DFT results

Formula	Symmetry	System	Theory	Remark	Result
Mo3Rh	Pm-3n, No. 223	-	rSCAN	-	density of states within about 0.4 eV of the Fermi energy 1.129 states/eV per atom
TiMoAuAl	Pmmm, No. 47	Nb-on-Ti substitution, substitution level 1/8	HSE06 hybrid DFT	-	density of states within about 0.4 eV of the Fermi energy 0.405 states/eV per atom
RuCo3Ni2Cu2	P-1, No. 2	-	DFT (PBEsol)	-	density of states within about 0.4 eV of the Fermi energy 1.332 states/eV per atom; spin polarization near the Fermi level -36.88 %; maximum atom-resolved spin moment 1.441 μ_B; mixing enthalpy with respect to Immm RuNi5Cu2 and Immm RuCo5Cu2 11.97 meV atom⁻¹
Co2Cu2Al3	I4mm, No. 107	neutral Co-on-Cu antisite defect (next to 5 Al, 5 Co and 4 Cu), 35-site supercell	MGGAC	-	density of states within about 0.4 eV of the Fermi energy 0.407 states/eV per atom; spin polarization near the Fermi level -24.25 %; total spin moment ms of the cell 10.25 μ_B; maximum atom-resolved spin moment 1.687 μ_B
VRh2Ga	P4/mmm, No. 123	neutral Ga-on-Rh antisite defect, 32-site supercell	DFT (PBEsol)	-	density of states within about 0.4 eV of the Fermi energy 0.640 states/eV per atom
ScPd5As	P4/mmm, No. 123	Si-on-As substitution, substitution level 1/4	r2SCAN+rVV10+SOC	-	density of states within about 0.4 eV of the Fermi energy 0.209 states/eV per atom
CsNi2F6	I4_1/amd, No. 141	-	r2SCAN meta-GGA	-	density of states within about 0.4 eV of the Fermi energy 0.249 states/eV per atom; spin polarization near the Fermi level 51.33 %; maximum atom-resolved spin moment 1.378 μ_B
CaAuAl4Ge2	R-3m, No. 166	-	TASK	-	density of states within about 0.4 eV of the Fermi energy 0.171 states/eV per atom
CaMg2Ir	Cmcm, No. 63	Pb-on-Mg substitution, substitution level 1/16	HSE06 hybrid DFT	-	density of states within about 0.4 eV of the Fermi energy 0.374 states/eV per atom
FeCo3Pt2Ni6	Immm, No. 71	-	DFT (PBEsol)	-	density of states within about 0.4 eV of the Fermi energy 1.172 states/eV per atom; spin polarization near the Fermi level -57.61 %; maximum atom-resolved spin moment 2.780 μ_B; mixing enthalpy with respect to Immm FePt5Ni6 and Immm FeCo5Ni6 1.223 meV atom⁻¹
TiVO4	C222_1, No. 20	-	r2SCAN meta-GGA	-	density of states within about 0.4 eV of the Fermi energy 0.207 states/eV per atom; spin polarization near the Fermi level 99.47 %; maximum atom-resolved spin moment 0.878 μ_B
LaAl2Ge2	P-3m1, No. 164	-	DFT (PBEsol)	-	density of states within about 0.4 eV of the Fermi energy 0.373 states/eV per atom
La3IrAu	Cmcm	neutral Ir vacancy, 30-atom cell	DFT (PBEsol)	-	density of states within about 0.4 eV of the Fermi energy 1.093 states/eV per atom
Ta2Mo2S3Se5	P3m1, No. 156	neutral S-on-Mo antisite defect (site 1 of 2), 36-site supercell	r2SCAN+rVV10	-	density of states within about 0.4 eV of the Fermi energy 0.459 states/eV per atom
IrPtGe2	P2_1/m, No. 11	-	r2SCAN meta-GGA	-	density of states within about 0.4 eV of the Fermi energy 0.179 states/eV per atom
WRh3	P6_3/mmc, No. 194	-	HSE06 hybrid DFT	-	density of states within about 0.4 eV of the Fermi energy 0.527 states/eV per atom
Mo2RhAl	P4/mmm	-	HSE06 hybrid DFT	-	density of states within about 0.4 eV of the Fermi energy 0.440 states/eV per atom
Ba2Au2Al6Si3	I4mm, No. 107	-	r2SCAN+SOC	-	density of states within about 0.4 eV of the Fermi energy 0.300 states/eV per atom
Hf8C3N2	C2/m, No. 12	-	HISS	-	density of states within about 0.4 eV of the Fermi energy 0.318 states/eV per atom
Zr6PtPd	Pm-3, No. 200	neutral Pd-on-Zr antisite defect, 32-site supercell	DFT (PBEsol)	-	density of states within about 0.4 eV of the Fermi energy 1.047 states/eV per atom
Hf6TiN7	R-3, No. 148	neutral H interstitial defect, 28-site supercell	mBEEF	-	density of states within about 0.4 eV of the Fermi energy 0.315 states/eV per atom
W3Mo3Cr2N8	P3m1, No. 156	C-on-N substitution (site 8 of 8), 12.5% C-doped	r2SCAN+rVV10	-	density of states within about 0.4 eV of the Fermi energy 0.440 states/eV per atom
Ir8Cu2Al5Ga	Amm2, No. 38	-	HISS	-	density of states within about 0.4 eV of the Fermi energy 0.201 states/eV per atom
MgCu2O4	Imma	neutral Cu vacancy (4-fold site), 28-atom cell	r2SCAN meta-GGA	doubtful	density of states within about 0.4 eV of the Fermi energy 0.443 states/eV per atom; spin polarization near the Fermi level -53.89 %; total spin moment ms of the cell 2.211 μ_B